Calculated properties

bare Mo(110), reaction HfCp(NMe2)3 → C11H22HfN3* + H* (by C-H scission; HfCp(NMe2)3 = (cyclopentadienyl)tris(dimethylamido)hafnium), 1.12 nm² cell, gas at 10 Pa by transition-state theory on rev-vdW-DF2//r2SCAN+rVV10 (remark: this method missed its lab check on sticking probabilities; crowded by its periodic images) -> log₁₀ of the net reaction rate per surface site (s⁻¹) at 150 °C, side reactions ignored 4.1, log₁₀ of the net reaction rate per surface site (s⁻¹) at 250 °C, side reactions ignored 4.1, log₁₀ of the net reaction rate per surface site (s⁻¹) at 350 °C, side reactions ignored 4.0, log₁₀ of the net reaction rate per surface site (s⁻¹) at 450 °C, side reactions ignored 4.0
amorphous Al₂O₃ with 7.2 OH per 100 Å² of surface, reaction [CHO2]* + MoCl5 → Cl* + [CHO2]MoCl4* at a full inhibitor layer of HCOOH (bound by HCOOH + OH* → CHO2* + H2O; 4.5 per nm²), less one molecule per cell,, at a gas pressure of 10 Pa, in a 1.11 nm² simulation cell by transition-state theory on rev-vdW-DF2//r2SCAN+rVV10 (remark: not checked against measurements; one patch of a glass that a learned potential made; other bonds change too; the product can fall back, so it assumes a further step that takes 1 s; the slab has a lower form; with estimated vibrations) -> log₁₀ of the net reaction rate per surface site (s⁻¹) at 250 °C, side reactions ignored -13.0, log₁₀ of the net reaction rate per surface site (s⁻¹) at 400 °C, side reactions ignored -13.2, log₁₀ of the net reaction rate per surface site (s⁻¹) at 550 °C, side reactions ignored -13.2
amorphous SiO₂ with 4.1 OH per 100 Å² of surface, reaction O-H* + Ru(acac)3 → O-Ru(acac)2* + Hacac (Ru(acac)3 = tris(acetylacetonato)ruthenium) at a full inhibitor layer of (dimethylamino)trimethylsilane (bound by SiMe3(NMe2) + H* → SiC3H9* + C2H7N; 2.8 per nm²), at a gas pressure of 10 Pa, in a 1.45 nm² simulation cell by transition-state theory on optB88-vdW//r2SCAN+rVV10 (remark: not checked against measurements; crowded by its periodic images; from a constrained structure, not a true saddle; one patch of a glass that a learned potential made; the final products' energy is unknown; the slab has a lower form; with estimated vibrations) -> log₁₀ of the net reaction rate per surface site (s⁻¹) at 150 °C, side reactions ignored -36.9, log₁₀ of the net reaction rate per surface site (s⁻¹) at 250 °C, side reactions ignored -30.8, log₁₀ of the net reaction rate per surface site (s⁻¹) at 350 °C, side reactions ignored -26.6
a-Si₃N₄ slab terminated by NH₂ (4.3 nm⁻²) and NH (4.3 nm⁻²), reaction N-H* + Hf(NMe2)4 → N-Hf(NMe2)3* + HNMe2 (Hf(NMe2)4 = tetrakis(dimethylamido)hafnium) at a full inhibitor layer of methanesulfonic acid (bound by MeSO3H + NH2* → CH3SO3* + NH3; 3.4 per nm²), at a gas pressure of 10 Pa, in a 1.16 nm² simulation cell by transition-state theory on ωB97M-V//r2SCAN+rVV10 (remark: not checked against measurements; its edge-sharing tetrahedra may be unusually reactive; one patch of a glass that a learned potential made; the slab has a lower form; with estimated vibrations) -> log₁₀ of the net reaction rate per surface site (s⁻¹) at 150 °C, side reactions ignored -18.6, log₁₀ of the net reaction rate per surface site (s⁻¹) at 250 °C, side reactions ignored -16.2, log₁₀ of the net reaction rate per surface site (s⁻¹) at 350 °C, side reactions ignored -14.6
clean (0001) surface of ruthenium, reaction Ru(EtCp)2 → C14H17Ru* + H* (by C-H scission; Ru(EtCp)2 = bis(ethylcyclopentadienyl)ruthenium) at a full inhibitor layer of butanethiol (bound by BuSH → C4H9S* + ½ H2; 5.7 per nm²), at a gas pressure of 10 Pa, in a 1.57 nm² simulation cell by transition-state theory on rev-vdW-DF2//r2SCAN+rVV10 (remark: not checked against measurements; a structure isn't fully relaxed; from a constrained structure, not a true saddle; the final products' energy is unknown; with estimated vibrations) -> log₁₀ of the net reaction rate per surface site (s⁻¹) at 150 °C, side reactions ignored -57.3, log₁₀ of the net reaction rate per surface site (s⁻¹) at 250 °C, side reactions ignored -46.7, log₁₀ of the net reaction rate per surface site (s⁻¹) at 350 °C, side reactions ignored -39.4
amorphous TiO₂ with 4.1 OH per 100 Å² of surface, reaction [C2H5O]* + HfCl4 → Cl* + [C2H5O]HfCl3 at a full inhibitor layer of ethanol (bound by EtOH + OH* → C2H5O* + H2O; 4.1 per nm²), at a gas pressure of 10 Pa, in a 1.46 nm² simulation cell by transition-state theory on r2SCAN+rVV10 (remark: not checked against measurements; a higher saddle may lie on the way; no saddle was found; one patch of a glass that a learned potential made; the adsorbed product is only the whole precursor, with a bridging ligand; the products lie above the transition state; with estimated vibrations) -> log₁₀ of the net reaction rate per surface site (s⁻¹) at 150 °C, side reactions ignored -0.6, log₁₀ of the net reaction rate per surface site (s⁻¹) at 250 °C, side reactions ignored 3.3, log₁₀ of the net reaction rate per surface site (s⁻¹) at 350 °C, side reactions ignored 4.1
clean (110) surface of tungsten, reaction [C2H3O2]* + Hf(OtBu)4 → OtBu* + [C2H3O2]Hf(OtBu)3* (Hf(OtBu)4 = tetrakis(tert-butoxo)hafnium) at a full inhibitor layer of acetic acid (bound by AcOH → C2H3O2* + ½ H2; 7.4 per nm²), at a gas pressure of 10 Pa, in a 1.48 nm² simulation cell by transition-state theory on rev-vdW-DF2//r2SCAN+rVV10 (remark: not checked against measurements; a surface atom is drawn up, over an unknown barrier; from a constrained structure, not a true saddle; the final products' energy is unknown; with estimated vibrations) -> log₁₀ of the net reaction rate per surface site (s⁻¹) at 150 °C, side reactions ignored -100.7, log₁₀ of the net reaction rate per surface site (s⁻¹) at 250 °C, side reactions ignored -82.9, log₁₀ of the net reaction rate per surface site (s⁻¹) at 350 °C, side reactions ignored -70.7
disordered RuO2 layer on Ru(0001), with 3.8 OH per nm² (a model of ruthenium's native oxide), reaction [C2H3O2]* + HfCl4 → Cl* + [C2H3O2]HfCl3* at a full inhibitor layer of acetic acid (bound by AcOH + OH* → C2H3O2* + H2O; 3.8 per nm²), less one molecule per cell,, 1.57 nm² cell, gas at 10 Pa by transition-state theory on rev-vdW-DF2//r2SCAN+rVV10 (remark: not checked against measurements; its electronic state is in doubt; one patch of a glass that a learned potential made; the product can fall back, so it assumes a further step that takes 1 s; the reference layer relaxed to a lower form; with estimated vibrations) -> log₁₀ of the net reaction rate per surface site (s⁻¹) at 150 °C, side reactions ignored -1.8, log₁₀ of the net reaction rate per surface site (s⁻¹) at 250 °C, side reactions ignored -3.0, log₁₀ of the net reaction rate per surface site (s⁻¹) at 350 °C, side reactions ignored -4.9
amorphous HfO₂ with 6.7 OH per 100 Å² of surface, reaction O-H* + HfCp(NMe2)3 → O-Hf(C5H5)(NMe2)2* + HNMe2 (HfCp(NMe2)3 = (cyclopentadienyl)tris(dimethylamido)hafnium) at a full inhibitor layer of CF3COOH (bound by CF3COOH + OH* → C2O2F3* + H2O; 4.2 per nm²), at a gas pressure of 10 Pa, in a 1.19 nm² simulation cell by transition-state theory on ωB97M-V//r2SCAN+rVV10 (remark: not checked against measurements; a surface atom is drawn up, over an unknown barrier; an unconfirmed saddle; one patch of a glass that a learned potential made; with estimated vibrations) -> log₁₀ of the net reaction rate per surface site (s⁻¹) at 150 °C, side reactions ignored -17.2, log₁₀ of the net reaction rate per surface site (s⁻¹) at 250 °C, side reactions ignored -14.8, log₁₀ of the net reaction rate per surface site (s⁻¹) at 350 °C, side reactions ignored -13.1
hydroxylated monoclinic ZrO₂ (1̄11) surface with a bridging OH density of 4.5 nm⁻², reaction O-H* + Hf(NMe2)4 → O-Hf(NMe2)3* + HNMe2 (Hf(NMe2)4 = tetrakis(dimethylamido)hafnium) at a full inhibitor layer of (dimethylamino)trimethylsilane (bound by SiMe3(NMe2) + H* → SiC3H9* + C2H7N; 3.0 per nm²), at a gas pressure of 10 Pa, in a 1.33 nm² simulation cell by transition-state theory on HSE06-D3(BJ)//r2SCAN+rVV10 (remark: not checked against measurements; from a constrained structure, not a true saddle; the final products' energy is unknown; with estimated vibrations) -> log₁₀ of the net reaction rate per surface site (s⁻¹) at 150 °C, side reactions ignored -45.6, log₁₀ of the net reaction rate per surface site (s⁻¹) at 250 °C, side reactions ignored -38.5, log₁₀ of the net reaction rate per surface site (s⁻¹) at 350 °C, side reactions ignored -33.6
clean (111) surface of copper, reaction HfCl4 → HfCl3* + Cl* at a full inhibitor layer of butylphosphonic acid (bound by BuPO3H2 → PC4H10O3* + ½ H2; 5.4 per nm²), less one molecule per cell,, at a gas pressure of 10 Pa, in a 1.48 nm² simulation cell by transition-state theory on r2SCAN+rVV10 (remark: not checked against measurements; from a constrained structure, not a true saddle; the inhibitors move aside, over an unknown barrier; the reference layer relaxed to a lower form; the top may be a constrained point on the way into the layer; with estimated vibrations) -> log₁₀ of the net reaction rate per surface site (s⁻¹) at 150 °C, side reactions ignored -5.7, log₁₀ of the net reaction rate per surface site (s⁻¹) at 250 °C, side reactions ignored -4.7, log₁₀ of the net reaction rate per surface site (s⁻¹) at 350 °C, side reactions ignored -4.0
pristine TiN(100), reaction GaMe3 → C3H8Ga* + H* (by C-H scission, with the H going to the surface's N; GaMe3 = trimethylgallium), at a gas pressure of 10 Pa, in a 1.16 nm² simulation cell by transition-state theory on r2SCAN+rVV10 (remark: this method missed its lab check on sticking probabilities; the product can fall back, so it assumes a further step that takes 1 s; with estimated vibrations) -> log₁₀ of the net reaction rate per surface site (s⁻¹) at 150 °C, side reactions ignored -14.7, log₁₀ of the net reaction rate per surface site (s⁻¹) at 250 °C, side reactions ignored -12.5, log₁₀ of the net reaction rate per surface site (s⁻¹) at 350 °C, side reactions ignored -12.8, log₁₀ of the net reaction rate per surface site (s⁻¹) at 450 °C, side reactions ignored -13.0
a-MoO₃ with 4.1 OH/nm² (Mo native oxide model), reaction O-H* + Hf(NO3)4 → O-Hf(NO3)3* + HNO3, at a gas pressure of 10 Pa, in a 1.46 nm² simulation cell by transition-state theory on ωB97M-V//r2SCAN+rVV10 (remark: r2SCAN+rVV10 missed its lab check on sticking probabilities; a structure isn't fully relaxed; one patch of a glass that a learned potential made) -> log₁₀ of the net reaction rate per surface site (s⁻¹) at 150 °C, side reactions ignored 1.8, log₁₀ of the net reaction rate per surface site (s⁻¹) at 250 °C, side reactions ignored 1.3, log₁₀ of the net reaction rate per surface site (s⁻¹) at 350 °C, side reactions ignored 0.9, log₁₀ of the net reaction rate per surface site (s⁻¹) at 450 °C, side reactions ignored 0.7
amorphous Ta₂O₅ with 4.7 OH per 100 Å² of surface, reaction O-H* + MoO2Br2 → O-MoOBr2(OH)*, at a gas pressure of 10 Pa, in a 1.27 nm² simulation cell by transition-state theory on optB88-vdW//r2SCAN+rVV10 (remark: r2SCAN+rVV10 missed its lab check on sticking probabilities; a higher saddle may lie on the way; includes a surface proton's move; one patch of a glass that a learned potential made; other bonds change too; the product can fall back, so it assumes a further step that takes 1 s; the slab has a lower form; with estimated vibrations) -> log₁₀ of the net reaction rate per surface site (s⁻¹) at 150 °C, side reactions ignored 0.4, log₁₀ of the net reaction rate per surface site (s⁻¹) at 250 °C, side reactions ignored -0.8, log₁₀ of the net reaction rate per surface site (s⁻¹) at 350 °C, side reactions ignored -2.9, log₁₀ of the net reaction rate per surface site (s⁻¹) at 450 °C, side reactions ignored -4.5